{"formula": "Al2Ag4Sr3", "sg": "C2/m, #12", "xc": "r²SCAN", "imaginary part of the interband dielectric function at 0.5 eV": 79, "imaginary part of the interband dielectric function at 0.75 eV": 55, "imaginary part of the interband dielectric function at 1 eV": 33, "imaginary part of the interband dielectric function at 1.25 eV": 24, "imaginary part of the interband dielectric function at 1.5 eV": 22, "imaginary part of the interband dielectric function at 2 eV": 14}
{"formula": "Pd2FeNa3O6", "sg": "P-1, #2", "xc": "r2SCAN+U", "net magnetization [μB/atom]": 0.0}
{"formula": "Bi2GeO5", "sg": "Cmc2_1, #36", "xc": "r²SCAN", "stiffness matrix element C44 [GPa]": 41.6, "stiffness matrix element C55 [GPa]": 42.1, "stiffness matrix element C66 [GPa]": 56.8}
{"formula": "Pd4SrSb2", "sg": "P4_2/mnm, #136", "xc": "r²SCAN", "shear modulus G [GPa]": 34.6, "tensile modulus [GPa]": 93.6, "Poisson's ratio": 0.35, "density [g cm⁻³]": 8.91, "bulk modulus under hydrostatic loading [GPa]": 105, "universal anisotropy index (5G_V/GR + KV/KR − 6)": 0.74}
{"formula": "CsMnBr3", "sg": "P63/mmc", "xc": "r2SCAN+U+rVV10", "in-plane (ab) hole effective mass [m_e]": 2.5, "hole mass parallel to the c-axis [m_e]": 11}
{"formula": "AuNbTi2C", "sg": "P4/mmm, #123", "xc": "r²SCAN", "electronic density of states N(EF) with SO coupling [per eV per atom]": 0.77}
{"formula": "ZnCa2BaO4", "sg": "Cmcm, #63", "xc": "r²SCAN", "bulk modulus K [GPa]": 104}
{"formula": "NbTlCsCl6", "sg": "C2/c, #15", "xc": "r2SCAN+rVV10", "calculated smallest direct gap [eV]": 0.53, "calculated SOC-corrected band gap [eV]": 0.44}